Simulation summary

## NbS2H [R3m]
mTASK results
m<sub>e</sub>*: 0.75 m_e

## Nb<sub>3</sub>CrFe<sub>8</sub> [#8]
DFT (PBEsol) results
remark: doubtful
mean density of states in a window of roughly ±0.4 eV centred on E<sub>F</sub>: 1.306 states/eV per atom
spin polarisation near the Fermi level: -3.98 %
highest spin moment of any atom: 2.330 μ_B

## Ga<sub>3</sub>Bi [#99], In replacing Bi, 1 out of 8
r2SCAN meta-GGA results
unit-cell parameter a: 3.911 Å
cell parameter along the c axis: 5.950 Å
average distance from the impurity site to the 8 nearest atoms: 3.051 Å
atomic volume change ΔΩ/Ω<sub>0</sub>: 0.711 %

## monoclinic InAl7Pd2Ce [Cm, no. 8]
HSE06 hybrid DFT results
remark: doubtful: it includes the strain energy of another functional's geometry
formation energy from the elements: -0.68 eV/atom

## Pb<sub>7</sub>S<sub>4</sub>Se<sub>3</sub> [#1]
HSE06 hybrid DFT results
computed width of the largest electronic gap close to E<sub>F</sub>: 0.680 eV
computed energy separation between the highest filled and lowest empty states: 0.680 eV

## Fe<sub>4</sub>As<sub>4</sub>SbP<sub>3</sub> [#8]
r2SCAN meta-GGA results
m<sub>e</sub>*: 1.39 m_e

## TaNbFe2B2 [Amm2], Co substituting for Fe (next to 1 B, 4 Fe, 1 Nb and 4 Ta), 1 in 10
HSE06 hybrid DFT results
substitution energy E<sub>sub</sub>: -0.50 eV

## Hf<sub>2</sub>S<sub>3</sub>Te [#6], ultrathin sheet, 2 layers thick
r2SCAN+D3(BJ) results
cleavage energy: 0.32 J/m2

## Sc<sub>2</sub>CoNiGa<sub>10</sub> [#123], neutral C at an interstitial site, 28-atom supercell, referenced to the pure elements
DFT-LDA results
remark: doubtful: it includes the strain energy of another functional's geometry
formation energy: 1.85 eV

## Li<sub>2</sub>CdSiSe<sub>2</sub>STe [#8]
DFT (PBEsol) results
excess enthalpy over a mechanical mixture of Cm Li<sub>2</sub>CdSiSe<sub>3</sub>Te and Cm Li<sub>2</sub>CdSiS<sub>3</sub>Te: -3.638 meV/atom

## Co2Pt2Ni3 [R3m], Ag substituting for Ni (site 2 of 3), 16.7% Ag
TM results
mean density of states in a window of roughly ±0.4 eV centred on E<sub>F</sub>: 1.093 states/eV per atom
spin polarisation near the Fermi level: -65.60 %
total magnetization of the cell: 11.94 μ_B
highest spin moment of any atom: 1.910 μ_B

## Pb<sub>3</sub>Sn<sub>2</sub>S<sub>3</sub>Se<sub>2</sub>(110) slab [#107], d<sub>slab</sub> = 11.8 Å
HSE06 hybrid DFT results
ionization potential (IP): 4.67 eV

## Nb<sub>5</sub>Co<sub>5</sub>RuPt [#44]
r2SCAN meta-GGA results
calculated density: 10.07 g cm⁻³
mean distance to the closest neighbouring atom: 2.578 Å
unit-cell parameter a: 4.314 Å
b-axis length: 12.73 Å
cell parameter along the c axis: 6.338 Å
mean bond length at the Ru site for 13-fold coordination: 2.807 Å

## Sn<sub>5</sub>Ge<sub>3</sub>Te<sub>4</sub> [#8]
HSE12s+SOC results
remark: doubtful: it includes the strain energy of another functional's geometry
excess enthalpy over a mechanical mixture of Cmcm Sn<sub>2</sub>Te and Cmcm Ge<sub>2</sub>Te: 62.95 meV/atom

## Ba6Au2Al [Fmmm], (100) surface, 8.5 Å film
r2SCAN+SOC results
remark: doubtful: it includes the strain energy of another functional's geometry
surface energy: 0.41 J/m2

## CaPtP [P213]
r2SCAN meta-GGA results
volume: 20.1 Å^3/atom

## IrCo2NiGa4 [R-3m], (11-20) surface, 6.2 Å film
DFT (PBEsol) results
computed energy gap: 0.00 eV

## MnRu<sub>2</sub>As(110) slab [#225], d<sub>slab</sub> = 6.3 Å
r2SCAN meta-GGA results
surface energy: 1.54 J/m2

## MnPt<sub>4</sub>Fe<sub>5</sub> [#83]
N12 results
mean density of states in a window of roughly ±0.4 eV centred on E<sub>F</sub>: 0.988 states/eV per atom
spin polarisation near the Fermi level: -36.64 %
highest spin moment of any atom: 3.255 μ_B

## HfSnSe<sub>2</sub>Te<sub>2</sub> [#12]
r2SCAN meta-GGA results
mean density of states in a window of roughly ±0.2 eV centred on E<sub>F</sub>: 0.388 states/eV per atom

## Sr<sub>2</sub>YSbO<sub>6</sub>(11-20) slab [#148], d<sub>slab</sub> = 11.7 Å
HISS results
computed min. direct gap: 4.810 eV

## FeCoSn<sub>4</sub> [#97]
r2SCAN meta-GGA results
remark: doubtful
formation energy from the elements: 0.14 eV/atom

## CuZrP2 [P4/nmm], Co substituting for Cu, 1 in 8
r2SCAN meta-GGA results
mean density of states in a window of roughly ±0.4 eV centred on E<sub>F</sub>: 0.275 states/eV per atom

## U<sub>2</sub>Pd<sub>2</sub>In [#127]
SOGGA results
magnetization M: 0.83 Bohr magnetons per atom